Computed values

r2SCAN + spin-orbit coupling run on trigonal HfZr2Se6 (P-3m1), hole transport (remark: The undoped crystal's own electrons and holes change the coefficient by 10 μV/K or more up to 10¹⁸ per cm³ at 600 K and up to 10¹⁹ at 900 K, and the second set's often at heavier doping and lower temperature too. Those values hang on the gap, and on giving electrons and holes the same relaxation time. r2SCAN usually makes a gap too narrow. HSE06 gives these bands a gap of 0.82 eV) finished: thermopower at 900 K for a doping level of 1e+18 cm⁻³ = 27 μV/K, thermopower at 900 K for a doping level of 1e+19 cm⁻³ = 196 μV/K, thermopower at 900 K for a doping level of 1e+20 cm⁻³ = 244 μV/K, thermopower at 900 K for a doping level of 1e+21 cm⁻³ = 86 μV/K
HSE06 + spin-orbit coupling run on orthorhombic ScRhSi2 (Pnma), CB electrons finished: thermopower at 900 K for a doping level of 1e+18 cm⁻³ = 6 μV/K, thermopower at 900 K for a doping level of 1e+19 cm⁻³ = 6 μV/K, thermopower at 900 K for a doping level of 1e+20 cm⁻³ = 6 μV/K, thermopower at 900 K for a doping level of 1e+21 cm⁻³ = 4 μV/K
HSE06 + spin-orbit coupling run on hexagonal cesium magnesium iodide (P6_3/mmc), hole transport finished: thermopower at 900 K for a doping level of 1e+18 cm⁻³ = 775 μV/K, thermopower at 900 K for a doping level of 1e+19 cm⁻³ = 577 μV/K, thermopower at 900 K for a doping level of 1e+20 cm⁻³ = 380 μV/K, thermopower at 900 K for a doping level of 1e+21 cm⁻³ = 192 μV/K
r2SCAN + spin-orbit coupling run on alpha-uranium oxytetrafluoride, hole transport (remark: The holes are so heavy that they may hop rather than move in bands, which the calculation assumes) finished: thermopower at 900 K for a doping level of 1e+18 cm⁻³ = 883 μV/K, thermopower at 900 K for a doping level of 1e+19 cm⁻³ = 685 μV/K, thermopower at 900 K for a doping level of 1e+20 cm⁻³ = 486 μV/K, thermopower at 900 K for a doping level of 1e+21 cm⁻³ = 286 μV/K
r2SCAN + spin-orbit coupling run on triclinic Y2SiO4(CO3) (P-1), hole transport (remark: The holes are so heavy that they may hop rather than move in bands, which the calculation assumes) finished: thermopower at 900 K for a doping level of 1e+18 cm⁻³ = 795 μV/K, thermopower at 900 K for a doping level of 1e+19 cm⁻³ = 597 μV/K, thermopower at 900 K for a doping level of 1e+20 cm⁻³ = 398 μV/K, thermopower at 900 K for a doping level of 1e+21 cm⁻³ = 195 μV/K
r2SCAN + spin-orbit coupling run on KScO2 (R-3m), holes finished: thermopower at 900 K for a doping level of 1e+18 cm⁻³ = 861 μV/K, thermopower at 900 K for a doping level of 1e+19 cm⁻³ = 663 μV/K, thermopower at 900 K for a doping level of 1e+20 cm⁻³ = 465 μV/K, thermopower at 900 K for a doping level of 1e+21 cm⁻³ = 273 μV/K
HSE06 + spin-orbit coupling run on FeAs2 (Pnnm), electrons finished: thermopower at 900 K for a doping level of 1e+18 cm⁻³ = -725 μV/K, thermopower at 900 K for a doping level of 1e+19 cm⁻³ = -541 μV/K, thermopower at 900 K for a doping level of 1e+20 cm⁻³ = -345 μV/K, thermopower at 900 K for a doping level of 1e+21 cm⁻³ = -169 μV/K
r2SCAN + spin-orbit coupling run on Cd4SeS3 (Pmn21), holes finished: thermopower at 900 K for a doping level of 1e+18 cm⁻³ = 722 μV/K, thermopower at 900 K for a doping level of 1e+19 cm⁻³ = 524 μV/K, thermopower at 900 K for a doping level of 1e+20 cm⁻³ = 329 μV/K, thermopower at 900 K for a doping level of 1e+21 cm⁻³ = 150 μV/K